amorphous SiO2 with 1.4 free OH per nm², ligand transfer O* + SiF4 → O-SiF3* + F*, which hands F to a top Si atom (originally bonded to 4 O), 1.45 nm² cell by transition-state theory on HSE06-D3(BJ)//r2SCAN+rVV10 (remark: not checked against measurements; one patch of a glass that a learned potential made; the site is in a strained three-membered ring; the surface is metastable, as it has a lower form) -> log10 of the pseudo-first-order rate constant in s⁻¹ per free site, from the gas at 1 Torr and 150 °C -6.3, log10 of the pseudo-first-order rate constant in s⁻¹ per free site, from the gas at 1 Torr and 250 °C -4.9, log10 of the pseudo-first-order rate constant in s⁻¹ per free site, from the gas at 1 Torr and 350 °C -3.9, log10(k/s⁻¹) from the adsorbed state at 150 °C 0.0, log10(k/s⁻¹) from the adsorbed state at 250 °C 2.2, log10(k/s⁻¹) from the adsorbed state at 350 °C 3.7
Cl-covered Ge(001)-2×1, reaction PH3(g) + Cl* → PH2* + HCl(g) (exchange with a surface group; the two bonds swap partners) at a surface Sn atom next to Ge, 2.56 nm² cell by transition-state theory on rev-vdW-DF2//r2SCAN+rVV10 (remark: not checked against measurements) -> lg(r/s⁻¹) per free surface site, gas → TS, 1 Torr, 300 °C -2.1, lg(r/s⁻¹) per free surface site, gas → TS, 1 Torr, 400 °C -1.5, lg(r/s⁻¹) per free surface site, gas → TS, 1 Torr, 500 °C -1.0, log10(k/s⁻¹) from the adsorbed state at 300 °C 7.0
(110)-oriented rutile TiO2 with a bare surface, etch step *TiF + HF(g) → *TiF-F + H (on 1 O) (HF splitting its H-F bond; once the site has reacted with 1 HF), in-plane supercell area: 1.15 nm2 by transition-state theory on RPBE//r2SCAN+rVV10 (remark: not checked against measurements; a higher saddle may lie on the way; sensitive to the slab's thickness) -> log10 of the pseudo-first-order rate constant in s⁻¹ per free site, from the gas at 1 Torr and 250 °C -0.6, log10 of the pseudo-first-order rate constant in s⁻¹ per free site, from the gas at 1 Torr and 600 °C 0.7, log10(k/s⁻¹) from the adsorbed state at 25 °C 4.4, log10(k/s⁻¹) from the adsorbed state at 250 °C 8.2
Si0.5Ge0.5(100)-(2×1), with one H on each dimer atom, etch step (*Ge)(*Si)GeF2 + HF(g) → (*Ge)GeF3 + *SiH (HF breaking the Ge-Si back bond; once the site has reacted with 1 HF), at the Ge that starts bonded to F at 1.75, F at 1.77, Si at 2.39 and Ge at 2.43 Å, whose 2.39 Å bond breaks, 1.22 nm² cell by transition-state theory on HSE06-D3(BJ)//r2SCAN+rVV10 with a ωB97M-V cluster correction (remark: r2SCAN+rVV10 missed its lab check on barriers; one random arrangement of the alloy) -> common logarithm of the rate in s⁻¹ per empty site for crossing the barrier from the gas at 1 Torr and 25 °C -26.1, common logarithm of the rate in s⁻¹ per empty site for crossing the barrier from the gas at 1 Torr and 250 °C -13.6, common logarithm of the rate in s⁻¹ per empty site for crossing the barrier from the gas at 1 Torr and 600 °C -6.8, log10(k/s⁻¹) for barrier crossing from the adsorbed state at 25 °C -22.4, log10(k/s⁻¹) for barrier crossing from the adsorbed state at 250 °C -7.5, log10(k/s⁻¹) for barrier crossing from the adsorbed state at 600 °C 0.4
amorphous Si3N4 slab bearing 4.3 NH2 and 4.3 NH per square nanometer of surface, etch step (*N)SiF3 + HF(g) → *NH + SiF4(g) (HF breaking the last Si-N back bond; once the site has reacted with 2 HF), scission of the 1.68 Å bond at the Si with starting bonds Si-F 1.57, 1.58, 1.59 Å and Si-N 1.68 Å, in-plane cell area 1.16 nm² by transition-state theory on rev-vdW-DF2//r2SCAN+rVV10 (remark: r2SCAN+rVV10 missed its lab check on barriers; a higher saddle may lie on the way; its edge-sharing tetrahedra may be unusually reactive; one patch of a glass that a learned potential made; one site of one small amorphous model; the reference surface relaxed to a lower form; the surface is metastable, as it has a lower form) -> common logarithm of the rate in s⁻¹ per empty site for crossing the barrier from the gas at 1 Torr and 250 °C -6.8, common logarithm of the rate in s⁻¹ per empty site for crossing the barrier from the gas at 1 Torr and 600 °C -3.1, log10(k/s⁻¹) for barrier crossing from the adsorbed state at 25 °C -17.1, log10(k/s⁻¹) for barrier crossing from the adsorbed state at 250 °C -4.5, log10(k/s⁻¹) for barrier crossing from the adsorbed state at 600 °C 2.3
H-precovered GaN(0001), reaction N2H4(g) + H* → N2H3* + H2(g) (exchange with a surface group; the molecule's H atom bonds to the surface group's H atom, and the rest of the molecule stays on the surface) at a surface Ga atom, 75% H coverage of the top-layer atoms, lateral cell area 1.05 nm² by transition-state theory on r2SCAN+rVV10 (remark: not checked against measurements) -> lg(r/s⁻¹) per free surface site, gas → TS, 1 Torr, 700 °C 4.3, lg(r/s⁻¹) per free surface site, gas → TS, 1 Torr, 900 °C 3.8, lg(r/s⁻¹) per free surface site, gas → TS, 1 Torr, 1100 °C 3.6, log10 of the rate constant in s⁻¹ from an intermediate at 700 °C 4.9, log10 of the rate constant in s⁻¹ from an intermediate at 900 °C 6.4, log10 of the rate constant in s⁻¹ from an intermediate at 1100 °C 7.5
GaAs(110) with OH on every surface Ga and H on every surface As, one per atom, reaction O-H* + AlMe3 → O-AlMe2* + CH4 (first ligand exchange), 1.35 nm² simulation cell by transition-state theory on ωB97M-V//r2SCAN+rVV10 (remark: r2SCAN+rVV10 missed its lab check on barriers) -> lg(r/s⁻¹) per free surface site, gas → TS, 1 Torr, 300 °C 4.3, lg(r/s⁻¹) per free surface site, gas → TS, 1 Torr, 400 °C 3.5, log10(k/s⁻¹) from the adsorbed state at 100 °C 2.0, log10(k/s⁻¹) from the adsorbed state at 200 °C 4.3, log10(k/s⁻¹) from the adsorbed state at 300 °C 5.9, log10(k/s⁻¹) from the adsorbed state at 400 °C 7.0
Ge(111), with one H on each top Ge atom, etch step (*Ge)GeH(OH)2 + HF(g) → *GeH + GeHF(OH)2(g) (HF breaking the last Ge-Ge back bond), 1.25 nm² cell by transition-state theory on HSE06-D3(BJ)//r2SCAN+rVV10 (remark: r2SCAN+rVV10 missed its lab check on barriers) -> common logarithm of the rate in s⁻¹ per empty site for crossing the barrier from the gas at 1 Torr and 25 °C -22.1, common logarithm of the rate in s⁻¹ per empty site for crossing the barrier from the gas at 1 Torr and 250 °C -11.5, common logarithm of the rate in s⁻¹ per empty site for crossing the barrier from the gas at 1 Torr and 600 °C -5.8, log10(k/s⁻¹) for barrier crossing from the adsorbed state at 25 °C -19.3, log10(k/s⁻¹) for barrier crossing from the adsorbed state at 250 °C -5.5, log10(k/s⁻¹) for barrier crossing from the adsorbed state at 600 °C 1.9
F-terminated diamond(111) with one F per top C atom, etch step (*C)3CF + F(g) → (*C)2CF2 + *C• (F• breaking the C-C back bond), in-plane supercell area: 0.88 nm2 by transition-state theory on HSE06-D3(BJ)//r2SCAN+rVV10 with a CCSD(T) cluster correction (remark: this method missed its lab check on barriers; semilocal DFT tends to lower or remove radicals' barriers) -> log10 of the pseudo-first-order rate constant in s⁻¹ per free site, from the gas at 1 Torr and 25 °C -102.7, log10 of the pseudo-first-order rate constant in s⁻¹ per free site, from the gas at 1 Torr and 250 °C -56.9, log10 of the pseudo-first-order rate constant in s⁻¹ per free site, from the gas at 1 Torr and 600 °C -32.5
adsorbate-free AlAs(110), reaction GeH4(g) → GeH3* + H* (dissociative adsorption; GeH3 goes to the Al atom and H to the As atom) at two bonded surface atoms (bare Al and bare As), computational cell spanning 1.36 nm^2 by transition-state theory on RPBE//r2SCAN+rVV10 (remark: r2SCAN+rVV10 missed its lab check on barriers) -> log_10 r for barrier crossing from the gas phase (r in s⁻¹ per unoccupied site, p = 1 Torr, T = 400 °C) -4.8, log_10 r for barrier crossing from the gas phase (r in s⁻¹ per unoccupied site, p = 1 Torr, T = 550 °C) -3.2, log_10 r for barrier crossing from the gas phase (r in s⁻¹ per unoccupied site, p = 1 Torr, T = 700 °C) -2.1
clean (110)-oriented InAs surface, reaction H2O(g) → OH* + H* (dissociative adsorption; OH goes to the In atom and H to the As atom) at two bonded surface atoms (bare In and bare As), 1.57 nm² simulation cell by transition-state theory on rev-vdW-DF2//r2SCAN+rVV10 (remark: r2SCAN+rVV10 missed its lab check on barriers) -> lg(r/s⁻¹) per free surface site, gas → TS, 1 Torr, 400 °C -2.3, lg(r/s⁻¹) per free surface site, gas → TS, 1 Torr, 550 °C -1.3, lg(r/s⁻¹) per free surface site, gas → TS, 1 Torr, 700 °C -0.6, log10(k/s⁻¹) from the adsorbed state at 400 °C 3.0, log10(k/s⁻¹) from the adsorbed state at 550 °C 4.8, log10(k/s⁻¹) from the adsorbed state at 700 °C 6.1
pristine (010) facet of β-phase Ga2O3, etch step *Ga + *OH + HF(g) → *Ga-F + H2O(g) (HF turning OH into H2O; once the site has reacted with 1 HF), lateral cell size: 1.37 nm² by transition-state theory on rev-vdW-DF2//r2SCAN+rVV10 (remark: not checked against measurements; the products lie above the transition state; the surface is metastable, as it has a lower form) -> common logarithm of the rate in s⁻¹ per empty site for crossing the barrier from the gas at 1 Torr and 250 °C 4.9, common logarithm of the rate in s⁻¹ per empty site for crossing the barrier from the gas at 1 Torr and 600 °C 3.9
amorphous HfO2 surface with 6.7 OH nm⁻², etch step *Hf + *OH + HCl(g) → *Hf-Cl + H2O(g) (HCl turning OH into H2O), in-plane supercell area: 1.19 nm2 by transition-state theory on rev-vdW-DF2//r2SCAN+rVV10 (remark: not checked against measurements; a barrierless path may exist; a higher saddle may lie on the way; a lower path may exist; one patch of a glass that a learned potential made; the products lie above the transition state; the saddle covers only a later part of the step) -> log10 of the pseudo-first-order rate constant in s⁻¹ per free site, from the gas at 1 Torr and 600 °C 4.0, log₁₀ k at 25 °C (k in s⁻¹, from the initial state) 11.0, log₁₀ k at 250 °C (k in s⁻¹, from the initial state) 11.5, log₁₀ k at 600 °C (k in s⁻¹, from the initial state) 11.8
(0001) surface of fluorinated α-Al2O3, 15.3 F atoms/nm², ligand transfer F* + SiH2Cl2 → Cl* + SiH2FCl, which hands Cl to a top Al atom (originally bonded to 3 O and 3 F), in-plane supercell area: 1.37 nm2 by transition-state theory on HSE06-D3(BJ)//r2SCAN+rVV10 (remark: r2SCAN+rVV10 missed its lab check on barriers; a surface atom is also pulled from its site) -> log10 of the pseudo-first-order rate constant in s⁻¹ per free site, from the gas at 1 Torr and 150 °C -31.6, log10 of the pseudo-first-order rate constant in s⁻¹ per free site, from the gas at 1 Torr and 250 °C -25.3, log10 of the pseudo-first-order rate constant in s⁻¹ per free site, from the gas at 1 Torr and 350 °C -20.9, log10(k/s⁻¹) from the adsorbed state at 150 °C -24.7, log10(k/s⁻¹) from the adsorbed state at 250 °C -17.6, log10(k/s⁻¹) from the adsorbed state at 350 °C -12.9
Si(100)-(2×1), with one I on each dimer atom, etch step (*Si)2(*SiI)SiI + H2O(g) → (*Si)2(*SiI)Si(OH) + HI(g) (H2O replacing I), 1.18 nm² cell by transition-state theory on HSE06-D3(BJ)//r2SCAN+rVV10 with a ωB97M-V cluster correction (remark: r2SCAN+rVV10 missed its lab check on barriers; a higher saddle may lie on the way; includes the strain of a crowded layer) -> common logarithm of the rate in s⁻¹ per empty site for crossing the barrier from the gas at 1 Torr and 25 °C -14.1, common logarithm of the rate in s⁻¹ per empty site for crossing the barrier from the gas at 1 Torr and 250 °C -7.5, common logarithm of the rate in s⁻¹ per empty site for crossing the barrier from the gas at 1 Torr and 600 °C -3.9, log10(k/s⁻¹) for barrier crossing from the adsorbed state at 25 °C -8.2
bare Cu(100), reaction N2H4 → NHNH2* + H* (dissociative adsorption), 1.01 nm² cell by transition-state theory on r2SCAN+rVV10 (remark: this method missed its lab check on barriers) -> lg(r/s⁻¹) per free surface site, gas → TS, 1 Torr, 300 °C 3.8, lg(r/s⁻¹) per free surface site, gas → TS, 1 Torr, 400 °C 3.5, log10(k/s⁻¹) from the adsorbed state at 100 °C 1.3, log10(k/s⁻¹) from the adsorbed state at 200 °C 3.7, log10(k/s⁻¹) from the adsorbed state at 300 °C 5.3, log10(k/s⁻¹) from the adsorbed state at 400 °C 6.4
Re(0001) clean surface, reaction NH3 → NH2* + H* (dissociative adsorption), 1.05 nm² simulation cell by transition-state theory on r2SCAN+rVV10 (remark: this method missed its lab check on barriers) -> lg(r/s⁻¹) per free surface site, gas → TS, 1 Torr, 300 °C 3.7, lg(r/s⁻¹) per free surface site, gas → TS, 1 Torr, 400 °C 3.6, log10(k/s⁻¹) from the adsorbed state at 100 °C -0.6, log10(k/s⁻¹) from the adsorbed state at 200 °C 2.2, log10(k/s⁻¹) from the adsorbed state at 300 °C 4.0, log10(k/s⁻¹) from the adsorbed state at 400 °C 5.3
hydroxylated wz-ZnO(10-10) surface bearing 3.0 terminal and 3.0 bridging OH plus 3.0 H2O per nm², reaction O-H* + Si2Cl6 → O-Si(SiCl3)Cl2* + HCl (first ligand exchange; SiCl3 = trichlorosilyl), 1.34 nm² simulation cell by transition-state theory on RPBE//r2SCAN+rVV10 (remark: r2SCAN+rVV10 missed its lab check on barriers; a barrierless path may exist; a lower path may exist) -> lg(r/s⁻¹) per free surface site, gas → TS, 1 Torr, 100 °C -14.1, lg(r/s⁻¹) per free surface site, gas → TS, 1 Torr, 200 °C -11.1, lg(r/s⁻¹) per free surface site, gas → TS, 1 Torr, 300 °C -9.1, lg(r/s⁻¹) per free surface site, gas → TS, 1 Torr, 400 °C -7.7
(001) SnF4, ligand transfer F* + AlCl(CH3)2 → CH3* + AlFCl(CH3), which hands CH3 to a top Sn atom (originally bonded to 6 F), in-plane supercell area: 1.65 nm2 by transition-state theory on HSE06-D3(BJ)//r2SCAN+rVV10 (remark: r2SCAN+rVV10 missed its lab check on barriers; a higher saddle may lie on the way; the barrier may be largely the molecule's release from another site) -> log10 of the pseudo-first-order rate constant in s⁻¹ per free site, from the gas at 1 Torr and 150 °C -0.6, log10 of the pseudo-first-order rate constant in s⁻¹ per free site, from the gas at 1 Torr and 250 °C -0.7, log10 of the pseudo-first-order rate constant in s⁻¹ per free site, from the gas at 1 Torr and 350 °C -0.8, log10(k/s⁻¹) from the adsorbed state at 150 °C 4.3, log10(k/s⁻¹) from the adsorbed state at 250 °C 5.7, log10(k/s⁻¹) from the adsorbed state at 350 °C 6.6
clean InP(111)A-2×2, reaction CBr4(g) → CBr3* + Br* (dissociative adsorption; CBr3 goes to the P atom and Br to the In atom) at two bonded surface atoms (bare In and bare P), 1.80 nm² cell by transition-state theory on RPBE//r2SCAN+rVV10 (remark: r2SCAN+rVV10 missed its lab check on barriers; a spin crossing wasn't calculated; this method's largest rise lies between other states) -> lg(r/s⁻¹) per free surface site, gas → TS, 1 Torr, 400 °C -2.3, lg(r/s⁻¹) per free surface site, gas → TS, 1 Torr, 550 °C -1.5, lg(r/s⁻¹) per free surface site, gas → TS, 1 Torr, 700 °C -0.9
4H-SiC(0001):H, reaction SiH4(g) + H* → SiH3* + H2(g) (exchange with a surface group; the molecule's Si atom gives one of its own H atoms to the leaving group, and takes the surface's) at a surface Si atom, 0.98 nm² simulation cell by transition-state theory on rev-vdW-DF2//r2SCAN+rVV10 (remark: not checked against measurements) -> lg(r/s⁻¹) per free surface site, gas → TS, 1 Torr, 1100 °C -1.2, lg(r/s⁻¹) per free surface site, gas → TS, 1 Torr, 1350 °C 0.1, lg(r/s⁻¹) per free surface site, gas → TS, 1 Torr, 1600 °C 1.1
clean (110)-oriented GaAs surface, reaction AsH3(g) → AsH2* + H* (dissociative adsorption; AsH2 goes to the Ga atom and H to the P atom) at two bonded surface atoms (bare Ga and bare P), 1.35 nm² simulation cell by transition-state theory on ωB97M-V//r2SCAN+rVV10 (remark: r2SCAN+rVV10 missed its lab check on barriers; the saddle may be that of another motion) -> lg(r/s⁻¹) per free surface site, gas → TS, 1 Torr, 400 °C -1.6, lg(r/s⁻¹) per free surface site, gas → TS, 1 Torr, 550 °C -0.9, lg(r/s⁻¹) per free surface site, gas → TS, 1 Torr, 700 °C -0.4, log10 of the rate constant in s⁻¹ from an intermediate at 400 °C 3.7, log10 of the rate constant in s⁻¹ from an intermediate at 550 °C 5.2, log10 of the rate constant in s⁻¹ from an intermediate at 700 °C 6.3
hydroxylated bixbyite In2O3(111), with 3.4 bridging OH per nm², reaction O-H* + SnI4 → O-SnI3* + HI (first ligand exchange), 1.78 nm² cell by transition-state theory on RPBE//r2SCAN+rVV10 (remark: r2SCAN+rVV10 missed its lab check on barriers; a lower path may exist; the saddle may be that of another motion) -> lg(r/s⁻¹) per free surface site, gas → TS, 1 Torr, 200 °C -15.8, lg(r/s⁻¹) per free surface site, gas → TS, 1 Torr, 300 °C -12.9, lg(r/s⁻¹) per free surface site, gas → TS, 1 Torr, 400 °C -10.8
clean (100) surface of MgO, ligand transfer O* + CH3COCl → O-CO(CH3)* + Cl*, which hands Cl to a top Mg atom (originally bonded to 5 O), in-plane supercell area: 1.41 nm2 by transition-state theory on r2SCAN+rVV10 (remark: not checked against measurements) -> log10 of the pseudo-first-order rate constant in s⁻¹ per free site, from the gas at 1 Torr and 250 °C 4.2, log10 of the pseudo-first-order rate constant in s⁻¹ per free site, from the gas at 1 Torr and 350 °C 3.6, log10(k/s⁻¹) from the adsorbed state at 150 °C 10.7, log10(k/s⁻¹) from the adsorbed state at 250 °C 10.9, log10(k/s⁻¹) from the adsorbed state at 350 °C 11.0
(0001) LaF3, ligand transfer F* + BCl3 → Cl* + BFCl2, which hands Cl to a top La atom (originally bonded to 9 F; already with 1 Cl in place of as many F), in-plane supercell area: 1.33 nm2 by transition-state theory on RPBE//r2SCAN+rVV10 (remark: r2SCAN+rVV10 missed its lab check on barriers; a lower path may exist; other bonds change too) -> log10 of the pseudo-first-order rate constant in s⁻¹ per free site, from the gas at 1 Torr and 350 °C -3.9